DFT results

Q: What does AM05 give for LiAg2TaSe4 in P-42m?
A: The formation energy is -0.54 eV/atom.

Task: estimate the GW (G0W0 from PBEsol) result for rock-salt ZnTe in Fm-3m.
Answer: density of states within about 0.2 eV of the Fermi level 0.475 states/eV per atom and mean Fermi velocity 6.318 10⁵ m/s

Task: estimate the r2SCAN result for CaMg2Hf9N3 in P-3m1.
Answer: density of states within about 0.4 eV of the Fermi level 0.574 states/eV per atom

Task: estimate the HSE06+D3(BJ) result for orthorhombic CuGeO3.
Answer: net magnetic moment 0.20 μB/atom